Calculated properties

## MgGeO₃ (C2/m)
DFT-PBE results
Debye characteristic temperature from elastic data: 583.8 K